## GePbPt$_2$Ti$_2$ (R3m, No. 160)
DFT (PBEsol) results
hole mass (harmonic mean over directions): 0.664 m_e
shear modulus (Hill average): 54.81 GPa
Young's modulus (Hill average): 146.4 GPa
elastic constant C11: 229.5 GPa
elastic constant C12: 112.2 GPa

## RbSnH2 (C2)
N12-SX results
mean electron mass: 0.43 m_e